Formula; Space group; System; Theory; Remark; Result; experiment
Ta5Fe; Cmmm; spins alternating (010) planes; r2SCAN meta-GGA; -; V/N 16.9 Å³/atom; -
Mo2Ni7; C2/m; -; r2SCAN meta-GGA; -; DOS within ~0.2 eV of E_F 0.874 states/eV per atom; -
Pt3Al4; R-3m; -; vdW-DF-C09; doubtful: it includes the strain energy of another functional's geometry; heat of formation -0.91 eV atom⁻¹; -
Ti2RuSi2; P4/mbm; -; r2SCAN meta-GGA; -; V/N 14.5 Å³/atom; -
VPd5; Cmmm; -; DFT (PBEsol); -; magnetization M 0.10 μB/atom; -
Ag2CrS2F; P-3m1; spins up-up-down-down; HSE06 hybrid DFT; -; computed band gap 1.73 eV; -
NbMoNi3Al3; Pmm2; -; DFT (PBEsol); -; computed band gap 0.00 eV; -
NiFe3O6; Cmmm; -4.5% uniaxial strain along [001]; r2SCAN meta-GGA; doubtful; "DOS within ~0.2 eV of E_F 0.229 states/eV per atom; spin polarization near E_F -37.00 %; E_strain 18.36 meV atom⁻¹"; -
ScTaMo4; C2/m; -; PET-OMat-S (machine-learned potential); -; "G_VRH 71.03 GPa; VRH Young's modulus 188.7 GPa; ν_VRH 0.328; longitudinal sound velocity v_l (polycrystalline) 5.264 km s⁻¹; polycrystalline shear wave velocity 2.663 km s⁻¹; elastic Debye temperature θ_D 346.7 K"; -
Bi2O3; P31c; -1.2% biaxial strain in the (0001) plane; r2SCAN meta-GGA; -; computed minimum direct energy gap 2.043 eV; unstrained Bi2O3 (β, tetragonal, P-421c): band gap = 2.58 eV
Pd6SiSb; P4/mmm; -; r2SCAN meta-GGA; -; heat of formation -0.37 eV atom⁻¹; -
Sc2VAsO8; I-4; -; r2SCAN meta-GGA; -; effective mass of electrons 3.49 mₑ; -